Simulation summary

formula	space group	functional	result
AgAs2Hf6	P-62m, #189	DFT-r2SCAN	elastic modulus c11 227 GPa; elastic modulus c12 90.2 GPa; elastic modulus c13 110 GPa; elastic modulus c33 176 GPa; elastic modulus c44 88.0 GPa
AcBaMnO4	I4mm, #107	r²SCAN+U	density of states at the Fermi energy 0.13 per eV per atom
Cl6CuPtRb	P312, #149	r²SCAN+rVV10 shifted to the HSE06 gap	refractive index in the long-wavelength limit 2.15; ε_inf 4.63; n at 589 nm 1.98; birefringence in the long-wavelength limit 0.378; Δn(589 nm) 0.137; direct optical absorption onset E_onset at 1 μm⁻¹ 1.48 eV
Ti5Co7	P-3m1	DFT-r2SCAN	elastic shear modulus 50.1 GPa; E-modulus 136 GPa; Poisson's ratio ν 0.36; volumetric mass density 7.03 g cm⁻³; K 163 GPa; A^U 1.1
BaF7FeMg	P21/c, #14	r²SCAN+U	electron DOS effective mass 43 mₑ; CB effective density of states at 300 K 7e+21 per cm³; splitting between the lowest CB and the next like-spin CB 0.00 eV; hole DOS effective mass 25 mₑ; Nv at 300 K 3.1e+21 per cm³; valence-band separation Ev1 − Ev2 within the VBM spin channel 0.00 eV
ErNdRb2Te4	P2/m, #10	r²SCAN+rVV10 shifted to the HSE06 gap	RI (λ = 589 nm, ⊥ ab plane) 2.59; n (E ∥ a, λ = 589 nm) 2.91; refractive index for 589 nm light polarised parallel to the b-axis 2.91
AsSi2Te3Y6	C2/m, #12	r²SCAN+rVV10	imaginary part of the dielectric constant due to interband transitions at 3 eV 8.3; imaginary part of the dielectric constant due to interband transitions at 5 eV 10
TaNbNiRh	P4mm	DFT-r2SCAN	calculated electronic band gap Eg with SOC included 0.00 eV